First-principles data

amorphous In-Ga-Zn oxide (In:Ga:Zn = 5:1:3), O atom (bonded to 2 In and 2 Zn; 3.37 Å from the defect) at an O vacancy holding one H (charge -1; as H on metal; the missing O was bonded to 1 In, 1 Ga and 1 Zn; nearest metals Zn at 1.5 Å, In at 2.1 Å, Ga at 2.5 Å, Zn at 3.3 Å and Zn at 3.4 Å)
functional: LAK on r2SCAN geometries
remark: such values missed their lab check; a learned potential made the glass; it may ionize in a larger cell; metals trap two of the electrons, and in HSE06 such forms are almost never as stable as charge +1; the sign means little, as η is near 1
NQCC C_Q for ¹⁷O: -1.62 MHz

amorphous In-Ga-Zn oxide (In:Ga:Zn = 2:3:1), O atom (bonded to 3 In and 1 Ga; to 2 In and 1 Ga without the defect; 2.97 Å from the defect) at an O vacancy holding two H (charge 0; as two H on metals; the missing O was bonded to 2 In and 1 Ga; nearest metals Ga at 1.8 Å, In at 2.1 Å, In at 2.5 Å, Ga at 3.0 Å and Zn at 3.0 Å)
functional: HSE06 on r2SCAN geometries
remark: such values missed their lab check; a learned potential made the glass
NQCC C_Q for ¹⁷O: -2.22 MHz

a-In-Zn-O (cation ratio In:Zn = 2:1), O atom (bonded to 4 In; 3.72 Å from the defect) at two interstitial H from a split H2 (charge 0; as one H on metal and a hydroxyl; the metals nearest to either H are Zn at 1.6 Å, Zn at 1.7 Å, In at 2.6 Å, Zn at 2.6 Å and In at 2.6 Å)
functional: LAK on r2SCAN geometries
remark: such values missed their lab check; a learned potential made the glass
NQCC C_Q for ¹⁷O: -1.27 MHz

amorphous Ga-Zn oxide (Ga:Zn = 1:1), O atom (bonded to 1 Ga and 2 Zn at 1.81 to 1.90 Å), defect-free, quenched sample 3
functional: HSE06 on r2SCAN geometries
remark: such values missed their lab check; a learned potential made the glass
NQCC C_Q for ¹⁷O: 5.47 MHz

amorphous Ga-Zn oxide (Ga:Zn = 1:5), O atom (bonded to 1 Ga and 2 Zn; to 1 Ga and 3 Zn without the defect; 2.78 Å from the defect) at interstitial H (charge -1; as H on metal; nearest metals Zn at 1.6 Å, Ga at 1.7 Å, Ga at 3.1 Å, Zn at 3.2 Å and Zn at 3.4 Å)
functional: LAK on r2SCAN geometries
remark: such values missed their lab check; a learned potential made the glass; usually not the lowest form at this charge
NQCC C_Q for ¹⁷O: 3.99 MHz

a-In-Zn-O (cation ratio In:Zn = 5:1), O atom (bonded to 3 In; to 4 In without the defect; 3.41 Å from the defect) at interstitial H (charge -1; as H on metal; nearest metals In at 1.7 Å, In at 2.5 Å, In at 3.1 Å, In at 3.3 Å and In at 3.4 Å)
functional: HSE06 on r2SCAN geometries
remark: such values missed their lab check; a learned potential made the glass; usually not the lowest form at this charge; includes a lasting rearrangement of the glass
NQCC C_Q for ¹⁷O: 4.03 MHz

a-Ga-Zn-O (cation ratio Ga:Zn = 2:1), O atom (bonded to 2 Ga and 1 Zn at 1.80 to 1.93 Å), defect-free, quenched sample 4
functional: r2SCAN
remark: such values missed their lab check; a learned potential made the glass
NQCC C_Q for ¹⁷O: 5.24 MHz
asymmetry parameter η of the electric field gradient tensor: 0.40

a-InGaZnO4 obtained at a quenching rate of 3 K ps⁻¹, O atom (bonded to 1 In and 3 Zn; 3.03 Å from the defect) at an O vacancy with one H 3.6 Å away (charge -1; as H on metal; the missing O was bonded to 2 In and 1 Zn; the metals nearest to the vacant site are Zn at 1.4 Å, Ga at 1.5 Å, In at 2.4 Å, Zn at 2.9 Å and Zn at 3.5 Å)
functional: r2SCAN
remark: such values missed their lab check; a learned potential made the glass; metals trap two of the electrons, and in HSE06 such forms are almost never as stable as charge +1
NQCC C_Q for ¹⁷O: -2.49 MHz
asymmetry parameter η of the electric field gradient tensor: 0.42

amorphous InGaZnO_x (In/Ga/Zn molar ratio 4/1/1), O atom (bonded to 4 In; 2.77 Å from the defect) at interstitial H (charge -1; as a hydroxyl; nearest metals In at 2.5 Å, In at 2.7 Å, In at 2.8 Å, In at 3.2 Å and In at 3.3 Å)
functional: HSE06 on r2SCAN geometries
remark: such values missed their lab check; a learned potential made the glass; metals trap two of the electrons, and in HSE06 such forms are almost never as stable as charge +1; includes a lasting rearrangement of the glass
NQCC C_Q for ¹⁷O: 3.34 MHz

amorphous In-Ga oxide (In:Ga = 1:1), O atom (bonded to 3 In; 2.95 Å from the defect) at an O vacancy (charge 0; the missing O was bonded to 1 In and 2 Ga; nearest metals In at 1.3 Å, Ga at 1.6 Å, In at 3.5 Å, Ga at 3.5 Å and Ga at 3.5 Å)
functional: HSE06 on r2SCAN geometries
remark: such values missed their lab check; a learned potential made the glass; includes a lasting rearrangement of the glass
NQCC C_Q for ¹⁷O: 4.78 MHz

amorphous InGaZnO_x (In/Ga/Zn molar ratio 3/2/1), O atom (bonded to 3 In and 1 Ga; 3.96 Å from the defect) at an O vacancy (charge 0; the missing O was bonded to 3 In; nearest metals In at 1.9 Å, In at 1.9 Å, In at 2.5 Å, In at 3.0 Å and Ga at 3.4 Å)
functional: HSE06 on r2SCAN geometries
remark: such values missed their lab check; a learned potential made the glass
NQCC C_Q for ¹⁷O: 3.48 MHz

amorphous In-Ga oxide (In:Ga = 1:2), O atom (bonded to 1 In and 2 Ga; 3.10 Å from the defect) at an O vacancy (charge 0; the missing O was bonded to 1 In and 2 Ga; nearest metals In at 1.7 Å, Ga at 1.8 Å, Ga at 2.8 Å, Ga at 3.1 Å and In at 3.3 Å)
functional: r2SCAN
remark: such values missed their lab check; a learned potential made the glass; includes a lasting rearrangement of the glass
NQCC C_Q for ¹⁷O: 4.27 MHz
asymmetry parameter η of the electric field gradient tensor: 0.64

a-In-Zn-O (cation ratio In:Zn = 1:3), O atom (bonded to 4 Zn at 1.90 to 2.05 Å), defect-free, quenched sample 5
functional: HSE06 on r2SCAN geometries
remark: such values missed their lab check; a learned potential made the glass
NQCC C_Q for ¹⁷O: -1.53 MHz

a-Ga-Zn-O (cation ratio Ga:Zn = 5:1), O atom (bonded to 3 Ga; 3.79 Å from the defect) at interstitial H (charge -1; as a hydroxyl; nearest metals Zn at 2.3 Å, Ga at 2.3 Å, Ga at 2.4 Å, Ga at 2.7 Å and Ga at 3.0 Å)
functional: r2SCAN
remark: such values missed their lab check; a learned potential made the glass; metals trap two of the electrons; includes a lasting rearrangement of the glass
NQCC C_Q for ¹⁷O: 4.09 MHz
asymmetry parameter η of the electric field gradient tensor: 0.24

amorphous InGaZnO_x (In/Ga/Zn molar ratio 1/4/1), O atom (bonded to 1 In, 1 Ga and 1 Zn at 1.79 to 2.09 Å), defect-free, quenched sample 5
functional: HSE06 on r2SCAN geometries
remark: such values missed their lab check; a learned potential made the glass
NQCC C_Q for ¹⁷O: 3.96 MHz

a-In-Zn-O (cation ratio In:Zn = 1:1), O atom (bonded to 3 In and 1 Zn at 1.89 to 2.48 Å), defect-free, quenched sample 7
functional: r2SCAN
remark: such values missed their lab check; a learned potential made the glass
NQCC C_Q for ¹⁷O: 2.83 MHz
asymmetry parameter η of the electric field gradient tensor: 0.86

amorphous In-Ga-Zn oxide (In:Ga:Zn = 1:3:6), O atom (bonded to 1 In, 1 Ga and 2 Zn; 2.80 Å from the defect) at interstitial H (charge +1; as a hydroxyl; nearest metals Ga at 2.4 Å, Ga at 2.5 Å, Zn at 2.6 Å, Zn at 2.7 Å and Ga at 2.9 Å)
functional: r2SCAN
remark: such values missed their lab check; a learned potential made the glass
NQCC C_Q for ¹⁷O: -2.08 MHz
asymmetry parameter η of the electric field gradient tensor: 0.49

Ga2O3 in the amorphous phase, O atom (bonded to 3 Ga; 3.54 Å from the defect) at interstitial H (charge -1; as a hydroxyl; nearest metals Ga at 2.5 Å, Ga at 2.5 Å, Ga at 2.7 Å, Ga at 3.2 Å and Ga at 3.2 Å)
functional: r2SCAN
remark: such values missed their lab check; a learned potential made the glass; metals trap two of the electrons
NQCC C_Q for ¹⁷O: 5.55 MHz
asymmetry parameter η of the electric field gradient tensor: 0.20

amorphous Ga-Zn oxide (Ga:Zn = 1:2), O atom (bonded to 1 Ga and 3 Zn; to 2 Ga and 1 Zn without the defect; 2.58 Å from the defect) at interstitial H (charge -1; as H on metal; nearest metals Ga at 1.6 Å, Ga at 2.4 Å, Zn at 3.0 Å, Zn at 3.2 Å and Zn at 3.3 Å)
functional: LAK on r2SCAN geometries
remark: such values missed their lab check; a learned potential made the glass; usually not the lowest form at this charge; includes a lasting rearrangement of the glass
NQCC C_Q for ¹⁷O: 3.07 MHz

amorphous In-Ga oxide (In:Ga = 3:1), O atom (bonded to 4 In at 2.14 to 2.27 Å), defect-free, quenched sample 6
functional: r2SCAN
remark: such values missed their lab check; a learned potential made the glass
NQCC C_Q for ¹⁷O: -1.97 MHz
asymmetry parameter η of the electric field gradient tensor: 0.88

a-In-Ga-O (cation ratio In:Ga = 2:1), O atom (bonded to 2 In and 1 Ga; to 3 In and 1 Ga without the defect; 2.15 Å from the defect) at an O vacancy (charge +2; the missing O was bonded to 2 In and 1 Ga; nearest metals Ga at 2.1 Å, In at 2.3 Å, In at 2.4 Å, In at 3.4 Å and In at 3.6 Å)
functional: LAK on r2SCAN geometries
remark: such values missed their lab check; a learned potential made the glass
NQCC C_Q for ¹⁷O: 5.04 MHz

amorphous InGaZnO_x (In/Ga/Zn molar ratio 1/1/2), O atom (bonded to 1 In, 1 Ga and 1 Zn; 3.13 Å from the defect) at an O vacancy (charge 0; the missing O was bonded to 1 In and 2 Zn; nearest metals Zn at 1.6 Å, Zn at 1.6 Å, In at 2.1 Å, Zn at 2.8 Å and In at 3.0 Å)
functional: r2SCAN
remark: such values missed their lab check; a learned potential made the glass
NQCC C_Q for ¹⁷O: -5.19 MHz
asymmetry parameter η of the electric field gradient tensor: 0.73

amorphous In-Ga-Zn oxide (In:Ga:Zn = 1:2:1), O atom (bonded to 2 Ga and 2 Zn; 2.64 Å from the defect) at an O vacancy (charge +2; the missing O was bonded to 2 Ga and 1 Zn; nearest metals Ga at 1.9 Å, Zn at 2.3 Å, Ga at 2.6 Å, Zn at 3.2 Å and Zn at 3.2 Å)
functional: LAK on r2SCAN geometries
remark: such values missed their lab check; a learned potential made the glass
NQCC C_Q for ¹⁷O: 2.43 MHz

a-In-Zn-O (cation ratio In:Zn = 1:2), O atom (bonded to 1 In and 3 Zn at 1.91 to 2.08 Å), defect-free, quenched sample 7
functional: r2SCAN
remark: such values missed their lab check; a learned potential made the glass
NQCC C_Q for ¹⁷O: -1.07 MHz
asymmetry parameter η of the electric field gradient tensor: 0.46